First-principles data

Q: What does HSE give for monoclinic V2Mo3O14 [P21/m]?
A: The theoretical bandgap is 2.30 eV.

Q: What does HSE give for monoclinic (H3O)3Cd3(HCl)3I6ClF2 [Cm]?
A: The theoretical bandgap is 3.27 eV.